tetragonal FeRhAl₂ [I4/mmm, no. 139]
functional: r2SCAN
optical absorption per unit volume of a small spherical particle in water between 400 and 700 nm: 19 μm²/μm³
optical absorption per unit volume of a small spherical particle in water between 700 and 1350 nm: 3.9 μm²/μm³

cubic ordered Mg₀.₅Zn₀.₅ [Pm-3m, no. 221]
functional: r2SCAN
optical absorption per unit volume of a small spherical particle in water between 400 and 700 nm: 8.2 μm²/μm³
optical absorption per unit volume of a small spherical particle in water between 700 and 1350 nm: 0.80 μm²/μm³